Calculated properties

Compound; Symmetry; Case; Functional; Computed bandgap energy [eV]; experiment
Fr3TeSe; P-6; -; DSH; 3.18; -
CaCuO2; P4/mmm; -0.8% (110) biaxial strain; HSE06; 0.00; unstrained CaCuO2 (P4/mmm): band gap 1.5 eV